Simulation summary

Task: estimate the r2SCAN+rVV10 result for the reaction Si(OH)(OtBu)3 → C12H27O4Si* + H* (by C-H scission; Si(OH)(OtBu)3 = tris(tert-butoxy)(hydroxy)silane) on bare Cu(111) surface (simulation cell cross-section 1.48 nm²).
Answer: C-H distance at the transition state (a bond that the reaction breaks) 1.75 Å and lower bound on the transition state's imaginary frequency 906 cm-1

Task: estimate the r2SCAN+rVV10 result for the reaction Hf(NMe2)4 → C8H23HfN4* + H* (by C-H scission; Hf(NMe2)4 = tetrakis(dimethylamido)hafnium) on bare Ta(110) (1.23 nm² cell).
Answer: C-H distance at the transition state (a bond that the reaction breaks) 1.44 Å, lower bound on the transition state's imaginary frequency 1097 cm-1 and zero-point correction to the transition-state energy (relative to the separated reactants) -0.12 eV

Task: estimate the r2SCAN+rVV10 result for the reaction Ru(tmm)(CO)3 → C7H5O3Ru* + H* (by C-H scission; Ru(tmm)(CO)3 = tricarbonyl(trimethylenemethane)ruthenium) on Co(0001), with a full layer of H in fcc hollows (0.84 nm² cell).
Answer: C-H distance at the transition state (a bond that the reaction breaks) 1.87 Å and lower bound on the transition state's imaginary frequency 746 cm-1

Q: What does r2SCAN+rVV10 give for the reaction Hf(MeCp)2Me(OMe) → C14H19HfO* + H* (by C-H scission; Hf(MeCp)2Me(OMe) = methoxo(methyl)bis(methylcyclopentadienyl)hafnium) on Ru(0001) with 1 ML of H in fcc hollow sites (simulation cell cross-section 1.01 nm²)?
A: The C-H distance at the transition state (a bond that the reaction breaks) is 1.77 Å, the lower bound on the transition state's imaginary frequency is 429 cm-1 and the zero-point correction to the transition-state energy (relative to the separated reactants) is -0.13 eV.

Task: estimate the r2SCAN+rVV10 result for the reaction pyridine → C5H4N* + H* (by C-H scission, on the surface's metal atoms) on distorted bare cubic TaN(100) surface (simulation cell cross-section 1.54 nm²) (remark: a structure isn't fully relaxed; the ideal slab's distortion is peculiar to this cell).
Answer: C-H distance at the transition state (a bond that the reaction breaks) 1.47 Å, lower bound on the transition state's imaginary frequency 591 cm-1 and zero-point correction to the transition-state energy (relative to the separated reactants) -0.14 eV

Q: What does r2SCAN+rVV10 give for the reaction Ru(dmbd)(CO)3 → C9H9O3Ru* + H* (by C-H scission; Ru(dmbd)(CO)3 = tricarbonyl(2,3-dimethylbutadiene)ruthenium) on clean TiC(100) (simulation cell cross-section 1.21 nm²)?
A: The C-H distance at the transition state (a bond that the reaction breaks) is 1.56 Å and the lower bound on the transition state's imaginary frequency is 1100 cm-1.

Q: What does r2SCAN+rVV10 give for the reaction Ru(EtCp)2 → C14H17Ru* + H* (by C-H scission; Ru(EtCp)2 = bis(ethylcyclopentadienyl)ruthenium) on bare NiSi(010), in the setting Pnma, whose b is the shortest axis (1.13 nm² cell) (remark: crowded by its periodic images; the slab has a lower form)?
A: The C-H distance at the transition state (a bond that the reaction breaks) is 1.64 Å and the lower bound on the transition state's imaginary frequency is 736 cm-1.

Q: What does r2SCAN+rVV10 give for the reaction C3H7O* → C3H6O + H* at a full inhibitor layer of isopropanol (bound by iPrOH → C3H7O* + ½ H2; 4.0 per nm²) on bare W(110) (1.48 nm² cell)?
A: The C-H distance at the transition state (a bond that the reaction breaks) is 1.52 Å and the lower bound on the transition state's imaginary frequency is 994 cm-1.

Q: What does r2SCAN+rVV10 give for the reaction Ru(tmm)(CO)3 → C7H5O3Ru* + H* (by C-H scission; Ru(tmm)(CO)3 = tricarbonyl(trimethylenemethane)ruthenium) on bare W-terminated (0001) surface of WC (simulation cell cross-section 0.88 nm²)?
A: The C-H distance at the transition state (a bond that the reaction breaks) is 1.64 Å, the lower bound on the transition state's imaginary frequency is 1027 cm-1 and the zero-point correction to the transition-state energy (relative to the separated reactants) is -0.34 eV.